{"compound": "Ti2Ni", "space_group": "I4/mmm", "system": "on the lattice of Ti2Pd", "method": "DFT (LDA)", "DOS near E_F (about ±0.2 eV) [states/eV per atom]": 0.833, "average Fermi velocity [10⁵ m/s]": 3.142}